DFT results

optPBE-vdW run on Cr4AgCdSe8 (F-43m) finished: mean atomic volume = 22.7 Å^3/atom
DFT-r2SCAN run on AuNi3Sn3 (Cm) finished: unit-cell edge length a = 12.05 angstrom, unit cell dimension b = 4.026 angstrom, lattice parameter c = 5.244 angstrom, theoretical density = 10.03 g/cm³, average nearest-neighbor distance = 2.570 angstrom, conventional-cell β = 108.4 deg
SevenNet-l3i5 (machine-learned potential) run on TiNb2 (Cmcm), +2% biaxial strain in the (100) plane finished: ΔE vs. the undeformed cell = 4.552 meV atom⁻¹, average in-plane stress (tensile positive) = 1.989 GPa
DFT-PBEsol run on Cd3Zn4Te7 (Cm) finished: electron effective mass = 0.07 m0